DFT results

Task: estimate the DFT (PBE) result for neutral Si_i in ordered Sn0.125Ge0.25Si0.625 (space group R3m) (cell size N_atoms = 32).
Answer: maximum host-atom displacement 0.115 Å

Q: What does PBE+D3(BJ) give for neutral Mo_i in TaMo3S6Se2 (space group Pm) (cell size N_atoms = 24) (remark: doubtful: the cells may differ in a second way, such as a distortion that only some of them made, so their differences needn't come from the stated change)?
A: The maximum host-atom displacement is 2.983 Å.